With r²SCAN+rVV10 shifted to the HSE06 gap, we obtain for triclinic C$_{18}$H$_{16}$S$_{2}$ (P$\bar{1}$, triclinic) a refractive index at long wavelengths of 2.07, an electronic permittivity of 4.29, a refractive index at 589 nm of 2.35, a birefringence at long wavelengths of 0.758, a birefringence at 589 nm of 1.256 and an onset of direct absorption at 1 per μm of 2.43 eV.
Calculations on Li2Tl3MoF9 (P-3m1) with r²SCAN+U shifted to the HSE06 gap yield a refractive index at long wavelengths of 1.81, an electronic permittivity of 3.29, a refractive index at 589 nm of 1.86, a birefringence at long wavelengths of 0.035, a birefringence at 589 nm of 0.049 and an onset of direct absorption at 1 per μm of 2.78 eV.
With r²SCAN+rVV10 shifted to the HSE06 gap, we obtain for FrKTl2Cl8 (I-4) a refractive index at long wavelengths of 1.76, an electronic permittivity of 3.09, a refractive index at 589 nm of 1.81, a birefringence at long wavelengths of 0.020, a birefringence at 589 nm of 0.022 and a Abbe number of 20.
Calculations on orthorhombic CsCoScSe$_{3}$ (Cmcm, orthorhombic) with r²SCAN+rVV10 shifted to the HSE06 gap yield a refractive index at long wavelengths of 2.46, an electronic permittivity of 6.04, a refractive index at 589 nm of 2.98, a birefringence at long wavelengths of 0.349, a birefringence at 589 nm of 1.023 and an onset of direct absorption at 1 per μm of 2.12 eV.
With r²SCAN shifted to the HSE06 gap, we obtain for cubic NaRa$_{2}$AmO$_{6}$ (Fm$\bar{3}$m, cubic) a refractive index at long wavelengths of 2.01, an electronic permittivity of 4.06, a refractive index at 589 nm of 2.06, a Abbe number of 28, an onset of direct absorption at 1 per μm of 4.44 eV and a calculated onset above band gap of 0.72 eV.
Calculations on orthorhombic C$_{4}$H$_{12}$Cl$_{4}$N$_{2}$Pt (Cmce, orthorhombic) with r²SCAN+rVV10 shifted to the HSE06 gap yield a refractive index at long wavelengths of 1.76, an electronic permittivity of 3.09, a refractive index at 589 nm of 1.79, a birefringence at long wavelengths of 0.133, a birefringence at 589 nm of 0.149 and a Abbe number of 35.
Calculations on Sr3BiAlO6 (P21/c) with r²SCAN shifted to the HSE06 gap yield a refractive index at long wavelengths of 1.98, an electronic permittivity of 3.91, a refractive index at 589 nm of 2.03, a birefringence at long wavelengths of 0.019, a birefringence at 589 nm of 0.025 and a Abbe number of 24.
With r²SCAN+rVV10 shifted to the HSE06 gap, we obtain for orthorhombic HfSe$_{3}$ (Cmcm, orthorhombic) a refractive index at long wavelengths of 3.07, an electronic permittivity of 9.45, a refractive index at 589 nm of 3.73, a birefringence at long wavelengths of 0.753, a birefringence at 589 nm of 1.286 and an onset of direct absorption at 1 per μm of 1.67 eV.
Calculations on trigonal Ge$_{3}$TeSe$_{2}$ (P3m1, trigonal) with r²SCAN+rVV10 shifted to the HSE06 gap yield a refractive index at long wavelengths of 5.23, an electronic permittivity of 27.4, a refractive index at 589 nm of 5.93, a birefringence at long wavelengths of 0.335, a birefringence at 589 nm of 0.251 and an onset of direct absorption at 1 per μm of 0.85 eV.
Calculations on orthorhombic CsAuTe (Pmma, orthorhombic) with r²SCAN+rVV10 shifted to the HSE06 gap yield a refractive index at long wavelengths of 2.45, an electronic permittivity of 5.99, a refractive index at 589 nm of 2.80, a birefringence at long wavelengths of 0.585, a birefringence at 589 nm of 1.072 and an onset of direct absorption at 1 per μm of 2.29 eV.
With r²SCAN shifted to the HSE06 gap+SOC, we obtain for triclinic Bi$_{6}$ZnO$_{4}$(AsO$_{4}$)$_{4}$ (P1, triclinic) a refractive index at long wavelengths of 2.12, an electronic permittivity of 4.48, a refractive index at 589 nm of 2.18, a birefringence at long wavelengths of 0.042, a birefringence at 589 nm of 0.049 and a Abbe number of 23.
With r²SCAN+rVV10 shifted to the HSE06 gap, we obtain for tetragonal AgGa$_{5}$Se$_{8}$ (P$\bar{4}$2m, tetragonal) a refractive index at long wavelengths of 2.65, an electronic permittivity of 7.02, a refractive index at 589 nm of 2.92, a birefringence at long wavelengths of 0.035, a birefringence at 589 nm of 0.094 and an onset of direct absorption at 1 per μm of 1.78 eV.